Computed values

1. CaF$_{2}$ (calcium difluoride) in #225, F self-interstitial neighboring a vacant Ca site, ground-state structure at each charge state q: HSE06 (remark: the supercell may bias an open shell's anisotropy; not checked against measurements) rate of change of the formation energy with equibiaxial tensile strain in (001), charge -2, Fermi level at the top of the valence band -181 meV/%, rate of change of the formation energy with uniaxial-stress tensile strain along [110], q = -2, Fermi energy at the valence band edge, lowest value over orientations -65 meV/%, strain coefficient of the formation energy (tension positive) for uniaxial loading along [110] with free lateral relaxation, most positive over orientations, charge -2, Fermi level at E$_{V}$ -28 meV/%
2. short-circuited CoSi$_{2}$/o-HfO$_{2}$/CoSi$_{2}$ heterostructure (polar Pca2_1 phase, Co-terminated electrodes, all layers (001)-oriented), 8 cation planes thick, fluorite-type CoSi2 strained to fit the film, abrupt single-domain model, polarization counted from cubic fluorite, polarized from bottom to top, with one O moved from the film's outermost layer into the electrode at the bottom interface, one per 52 Å², neutral cell, planes counted from the interface that the polarization points away from: r²SCAN+rVV10 (remark: not checked against measurements; the electrode is strained by up to 5.6%) energy shift of the bands in cation layer 1 upon defect formation (E$_{F}$ set to zero) -0.12 eV, energy shift of the bands in cation layer 2 upon defect formation (E$_{F}$ set to zero) -0.28 eV, energy shift of the bands in cation layer 3 upon defect formation (E$_{F}$ set to zero) -0.28 eV, energy shift of the bands in cation layer 4 upon defect formation (E$_{F}$ set to zero) -0.19 eV, energy shift of the bands in cation layer 5 upon defect formation (E$_{F}$ set to zero) -0.13 eV, energy shift of the bands in cation layer 6 upon defect formation (E$_{F}$ set to zero) -0.07 eV
3. monoclinic HfO2 in P21/c, In on Hf's site next to interstitial Cu, in its lowest form at each charge: DD-r²SCAN (remark: not checked against measurements) lowest eigenvalue of the elastic dipole tensor in charge state +2, with the Fermi level at the VBM (positive for lattice expansion) 5.6 eV, intermediate principal component of the defect elastic dipole in charge state +2, Fermi energy at the valence-band maximum, positive for a defect that expands the host 11.4 eV, maximum eigenvalue of the elastic dipole tensor P$_{ij}$ for q = +2 and E$_{F}$ = E$_{VBM}$ (positive = expansive) 15.5 eV
4. interstitial H atom near the interface of Al$_{2}$O$_{3}$ with Al$_{0.25}$Ga$_{0.75}$N(0001), 0.9 Å into the Al0.25Ga0.75N from interface 2, the N face, (000-1), of Al0.25Ga0.75N against Al2O3, bonded to 1 N at charge +1, bonded to 2 Al at charge -1, Fermi level at the VBM of Al0.25Ga0.75N, against H2 molecules: HSE06 (remark: one site in one model; not checked against measurements) E$_{form}$(q = +1) -2.25 eV
5. the reaction Si3H8* → SiH3SiHSiH3* + H* on Si-terminated CoSi2(111) precovered with 9.0 Cl per nm², 1.12 nm² cell: optB88-vdW//rev-vdW-DF2 (remark: not checked against measurements; the surface itself rearranges; the layer rearranges into a higher form than its reference, and a lower one may exist; may include a further rebuilding of the surface) Δ$_{r}$E for separately adsorbed species 1.27 eV
6. corundum (aluminium oxide), Co dopant on an Al site, charge +1, spin 1/2, about C3 symmetry, nucleus: Al with 6 O at 1.84 to 1.98 Å, 2.8 Å from the atom with the most spin, mean of 3 alike: r²SCAN on HSE06 geometries (remark: the sign means little, as η is near 1) e²qQ/h of ²⁷Al -1.76 MHz
7. lone In ad-atom directly on GaN(10$\bar{1}$0), with no layer in between: HSE06//r²SCAN+rVV10 (remark: the same calculation in r2SCAN+rVV10 missed its lab check on barriers) lowest hopping diffusion barrier 0.355 eV, adatom migration barrier for hopping in the second most favorable direction 0.843 eV
8. Mo(110) (clean), band of the Mo-O stretch of O bonded to C and Mo (one mode per cell) at the reacting site after the step W(CO)6 → W(CO)5* + CO*, cell area 1.1 nm²: r²SCAN+rVV10 (remark: not checked against measurements; the product may have lower forms) IR band intensity per simulation cell (electric field along the surface normal) 1.7 km/mol
9. Hf (hafnium metal) in #194, silicon impurity atoms dissolved: RPBE on r²SCAN geometries (remark: the same calculation in r2SCAN missed its lab check on differences between solutes) activation energy for vacancy-mediated diffusion at equilibrium, referenced to the most stable site 3.06 eV
10. attack of H$_{3}$PO$_{4}$ on SiF$_{3}$-OHf(OH)$_{3}$ (a cluster representing hafnium silicate) that breaks the Si–O bond in water, 3 extra explicit H2O, [etchant] = 1 M, associative pathway: ωB97M-V/C-PCM//B3LYP-D4 (remark: this method missed its lab check; the metal has fewer neighbors than in many solids, so may react far more easily than its film; the metal may hold too few waters; forms with a further bridge, which can be much lower, were left out) ΔG‡(25 °C, largest rise from reactants or any earlier minimum) 61.2 kJ mol⁻¹, common logarithm of the transition-state theory (TST) rate per bond per second in 1 molar etchant at 25 °C 2.1
11. bixbyite In2O3 in Ia-3, Hf on In's site next to N on O's site, charge 0, on the In site with 6 O at 2.13 to 2.23 Å, atom: In with 1 N at 2.13 Å and 5 O at 2.17 to 2.27 Å, 2.1 Å from the defect: r²SCAN ΔSCF (remark: such values missed their lab check, which had only other elements) In 3d core-level shift relative to the same site in the perfect crystal -0.31 eV, In 3d XPS chemical shift vs. the mean of all indium sites in the defect-free crystal -0.30 eV, initial-state contribution to the In 3d core-level shift relative to the same site in the perfect crystal -0.20 eV, final-state contribution to the In 3d core-level shift relative to the same site in the perfect crystal -0.11 eV
12. non-crystalline silicon oxycarbide containing 9 atom % C but no H (simulation cell Si$_{42}$C$_{10}$O$_{64}$), reaction Si-C + HBr → Si-Br + H-C of one molecule with one Si-C bond, at one 1.97 Å bond picked for a low product, with the attacked Si bonded to 3 O and 1 C, and the leaving C to 4 Si at angles of 100°, 110° and 111° to the bond, with the molecule beside it, before it reacts: r²SCAN+rVV10 (remark: the glass is a bond-switching model) Bader charge on Si at the site of attack 3.12 e, Bader charge q(C) of the leaving atom -2.72 e, Bader charge on the Br atom of the molecule -0.17 e, net Bader charge on the transferring H 0.18 e
13. the aqueous cleavage of the Si-F bond of Si(SiH3)3-F (a cluster model of silicon after a halogen's etch) by water, 2 further explicit waters, in pure water, associative path: ωB97M-V/SMD//B3LYP-D4 (remark: this method missed its lab check) electronic energy ΔE of the prereaction complex referenced to the free reactants -32.7 kJ mol⁻¹, electronic energy of the first transition state (Si-O bond formation) relative to the separated reactants 21.9 kJ mol⁻¹, ΔE$_{el}$ (separated reactants → INT1 adduct) 17.9 kJ mol⁻¹, second-step (H transfer) transition-state electronic energy relative to the reactants at infinite separation 25.2 kJ mol⁻¹, electronic energy of the second reaction intermediate (adduct) measured from the reactants at infinite separation 23.0 kJ mol⁻¹, apparent electronic barrier of the third transition state from the separated reactants, Si-F breaks and 2 H transfers 28.9 kJ mol⁻¹
14. splitting of adsorbed CH$_{3}$Br into adsorbed CH$_{3}$ and one bromine adatom on the silicon-terminated (210) face of HfSi (axis lengths b < c < a): r²SCAN+rVV10//rev-vdW-DF2 (remark: not checked against measurements) Δ$_{r}$E for separately adsorbed species -1.33 eV
15. Rh(111) (clean), band of the umbrella of CH3 bonded to Al and Rh (one mode per cell) at the reacting site after the step AlMe3 → AlMe2* + Me*, cell area 1.0 nm²: PBEsol (remark: such values missed their lab check in r2SCAN+rVV10; the product may have lower forms) wave number (harmonic) 1148 cm⁻¹
16. bond scission in AlH(CH$_{3}$)$_{2}$* forming Al(CH$_{3}$)$_{2}$* + H* on Al-terminated θ-CuAl$_{2}$(001) after preadsorption of 6.8 I atoms nm⁻², surface cell area 1.46 nm²: harmonic transition-state theory on r²SCAN+rVV10//rev-vdW-DF2 (remark: the same calculation in rev-vdW-DF2 missed its lab check on clean surfaces' barriers; the surface itself rearranges; the layer rearranges into a higher form than its reference, and a lower one may exist; any barrier to entering the layer is left out) log10(s$_{r}$) at 300 °C, with s$_{r}$ the reactive sticking coefficient without blocking by the layer -2.9
17. α-cristobalite SiO2(101) with 4.9 single silanols per nm², loss peak (mostly the O-H stretch of hydrogen-bonded OH bonded to Si; the lower in wavenumber of 2 such) in the infrared difference spectrum (after less before, reacting groups only, field normal to the surface, 20 cm-1 line width) of the step Hf-O-H* + InMe3 → Hf-O-InMe2* + CH4 (earlier: HfCl4 binds at O-H and loses Cl as HCl, then H2O replaces the grafted group's Cl with OH, releasing HCl (three times)), 1.6 nm² cell: r²SCAN+rVV10 (remark: not checked against measurements; the product may have lower forms) I$_{IR}$ lost per cell (one line of equal height) 67 km/mol
18. Si$_{3}$H$_{8}$ adsorbed on F-precovered (16.3 nm⁻²) Si-terminated NbSi$_{2}$(10$\bar{1}$2), surface cell area 1.53 nm²: optB88-vdW//rev-vdW-DF2 (remark: the same calculation in rev-vdW-DF2 missed its lab check on clean surfaces; the surface itself rearranges; the layer rearranges into a lower form than its reference; it may split as it lands; an adsorbed state may be short-lived; the layer has a lower arrangement that the search missed; may include a further rebuilding of the surface; it binds differently on the clean surface) ΔΔE_ads vs. clean surface (positive = weaker binding) 0.43 eV
19. BN (boron nitride) in #216, interstitial Ni atom, in the most stable geometry along its diffusion pathway: r2SCAN (remark: a rival form or path lies close; not checked against measurements) principal value of the isotropic elastic dipole tensor, P, for q = +2 and E$_{F}$ = E$_{VBM}$ (positive = expansive) 35.2 eV
20. a-Ga$_{2}$O$_{3}$, O atom (bonded to 3 Ga; 3.46 Å from the defect) (the lower in coupling of 2 such) at an O vacancy (charge +2; the missing O was bonded to 3 Ga; nearest metals Ga at 1.6 Å, Ga at 2.0 Å, Ga at 2.1 Å, Ga at 3.6 Å and Ga at 3.6 Å): HSE06 on r²SCAN geometries (remark: such values missed their lab check; a learned potential made the glass; includes a lasting rearrangement of the glass) C_Q (e²qQ/h) of ¹⁷O 6.22 MHz
21. Ta4N3 in I4/mmm, Au on Ta's site, vacancy-ordered rock-salt structure, the lowest of the inequivalent sites: RPBE on r²SCAN geometries (remark: not checked against measurements) heat of solution of gold (references: bulk Au and bulk Ta) 2.97 eV
22. wurtzite zinc(II) oxide in #186, interstitial Fe atom, charge state +2, 4 unpaired electrons, free-carrier scattering neglected, defect concentration 1 × 10²⁰ cm⁻³, T = 300 K, RTA: PBEsol (partly with r²SCAN force constants) + T-matrix and Boltzmann transport (remark: the same calculation in r2SCAN missed its lab check on dopants that give free carriers; the defect's scattering is probably a little low; leaves out scattering by the defect's spin or reorientation; sensitive to a small gap between the defect's levels) phonon frequency at 50% cumulative lattice thermal conductivity 1.8 THz, phonon mean free path at 50% cumulative thermal conductivity 98 nm
23. diamond cubic Si in Fd-3m, Tc on Si's site, net spin 1 μB at charge 0 and 0 μB at charge -1: HISS (remark: such values missed their lab check) 0 K emission peak width (FWHM) for capture of a CBM electron by the 0 charge state 0.12 eV, full width at half maximum of the emission band at 0 K for hole capture at charge -1 0.12 eV
24. Li+Sc co-substituted rocksalt ZnO (cation-site fractions: 8.33% Li, 8.33% Sc), fully relaxed Zn$_{40}$Li$_{4}$Sc$_{4}$O$_{48}$ supercell, one special quasi-random structure: r2SCAN (remark: not checked against measurements) lattice parameter a 4.274 Å